{"compound": "Ru(CH2C(CH)CH2) adsorbed on Ru/Si-terminated CsCl-type RuSi(110)", "method": "rev-vdW-DF2", "shortest bond from adsorbate Ru to surface Si [Å]": 2.25, "shortest bond from adsorbate Ru to surface Ru [Å]": 2.73, "shortest bond from adsorbate C to surface Ru [Å]": 2.05, "longest Ru-C bond length within the adsorbate [Å]": 2.18, "longest C-C bond length within the adsorbate [Å]": 1.49}